Computed values

Task: estimate the LAK result for Bi₂Ba₅O₂ in C2/m.
Answer: theoretical band gap 1.08 eV

Task: estimate the HSE06 hybrid DFT result for the (11-20) surface of W2Al in P-3m1 (6.6 Å film).
Answer: theoretical band gap 0.00 eV